{"formula": "LiMgMn2GeAs (001)", "sg": "P4mm", "xc": "GGA-PBEsol", "surface energy σ [J/m2]": 0.6}
{"formula": "ScNi2B2C", "sg": "Cmcm", "xc": "r²SCAN", "λ × mean-squared phonon energy from r2SCAN (SOC correction included, if any) [meV²]": 516, "α²F-weighted log-average phonon energy from r2SCAN, including any correction for SOC [meV]": 28.1, "Jd (clean limit) [MA/cm²]": 0.00}
{"formula": "BaIr4Ge4", "sg": "I4/m", "xc": "r²SCAN", "B0 [GPa]": 141}
{"formula": "LiCa3Al6O12", "sg": "Cmm2", "xc": "r²SCAN, at 300 K with vibrations", "phonon-corrected volume V at 300 K from the r2SCAN meta-GGA [A^3/atom]": 16.78}